Calculated properties

PBE+D3(BJ) gives BiAsSe2Te (R3m) (on the lattice of BiSbSe2Te) (remark: without LO-TO splitting) a top optical phonon of 183 cm-1.